DFT results

orthorhombic TiPtPd (Pnma, #62), Mg_{Ti} defect, site fraction 1/8 / PBEsol / substitutional energy: 0.82 eV
stannite Cu2ZnSiTe4, S_{Te} defect, site fraction 1/16 / PBEsol / substitutional energy: -0.56 eV
hexagonal MgYAu2 (P63/mmc, #194), Pb_{Mg} defect, site fraction 1/8 / r2SCAN / substitutional energy: 0.64 eV
triclinic lithium aluminum molybdate (LiAlMo2O8) (P-1, #2), vanadium-for-Mo substitution (site 1 of 2), site fraction 1/8 / r2SCAN / substitutional energy: 1.04 eV
D022 VAl3 (I4/mmm), Au substituting for Al (site 2 of 2), 1 in 27 / r2SCAN / substitutional energy: 0.22 eV
monoclinic Pt4In (C2/c, #15), Cd_{In} defect, site fraction 1/6 / PET-OMAD-S (machine-learned potential) / substitutional energy: 0.69 eV
trigonal HfTiSe2Te2 (P3m1, #156), Sb_{Te} defect (site 1 of 4), site fraction 1/12 / r2SCAN+D3(BJ) / substitutional energy: 1.39 eV
tetragonal CoPtNi2 (P4mm, #99), Ir_{Pt} defect, site fraction 1/8 / optPBE-vdW (remark: doubtful: it includes the strain energy of another functional's geometry) / substitutional energy: 0.34 eV
rhombohedral MgY2HfO6 (R3, #146), Se_{O} defect (site 1 of 2), site fraction 1/24 / PBEsol (remark: doubtful: two programs disagree under PBEsol) / substitutional energy: 5.32 eV
tetragonal Sn4SbAs2 (I-42m, #121), In_{Sb} defect, site fraction 1/5 / r2SCAN+SOC / substitutional energy: -0.26 eV
fergusonite LuNbO4 (C2/c), Sn substituting for Lu, 1 in 4 / PET-OMat-S (machine-learned potential) / substitutional energy: 7.00 eV
WTiMo2S8 (P3m1), Cr substituting for Mo (site 1 of 2), 1 in 6 / PBEsol (remark: doubtful: it includes the strain energy of another functional's geometry) / substitutional energy: 0.85 eV
monoclinic InGa4N5 (Cm, #8), Mn_{Ga} defect (site 3 of 4), site fraction 1/12 / optB88-vdW (remark: doubtful: it includes the strain energy of another functional's geometry) / substitutional energy: 1.37 eV
tetragonal barium titanate (P4mm, #99), Lu_{Ba} defect, site fraction 1/8 / r2SCAN / substitutional energy: 0.24 eV
trigonal Hf3Zr2S6Se4 (P3m1, #156), Sc_{Zr} defect (next to 6 S), site fraction 1/6 / rVV10 / substitutional energy: 0.40 eV
trigonal sodium hexachloromolybdate(III) (Na3MoCl6) (P-31c, #163), vanadium-for-Mo substitution, site fraction 1/4 / HSE06 (remark: doubtful: it includes the strain energy of another functional's geometry) / substitutional energy: -2.14 eV